Computed values

Compound; Space group; System; Method; Remark; Formation enthalpy [eV]
ordered Si0.5Ge0.5; C2/m; neutral vacant silicon site (VSi), -1% biaxial strain in the (11-20) plane (cubic {110}), 36-atom supercell, Si-rich conditions; GGA-PBE; doubtful: it includes the strain energy of another functional's geometry; 2.25